With PBEsol on r2SCAN+rVV10 geometries, we obtain for a free-standing (011) film of 8 cation layers cut from polar orthorhombic (Pca21) ZrO2 (polar axis c, at -3% biaxial strain, bare) (remark: not checked against measurements; it may have no barrier to the lower form; only metastable) an electron potential energy in vacuum outside the positive polar surface minus that outside the negative one of -1.05 eV.

With LDA on r2SCAN+rVV10 geometries, we obtain for a free-standing (101) film of 8 cation layers cut from polar orthorhombic (Pca21) HfO2 (polar axis c, with 1 × (O added as a peroxide) on each face per 36 Å² cell) (remark: not checked against measurements; it may have no barrier to the lower form; only metastable) an electron potential energy in vacuum outside the positive polar surface minus that outside the negative one of -2.70 eV.

Calculations on a free-standing (101) film of 16 cation layers cut from polar orthorhombic (Pca21) Hf0.5Zr0.5O2 (polar axis c, Hf and Zr in alternate planes, bare) with r2SCAN on r2SCAN+rVV10 geometries (remark: not checked against measurements; it may have no barrier to the lower form; only metastable) yield an electron potential energy in vacuum outside the positive polar surface minus that outside the negative one of -4.01 eV.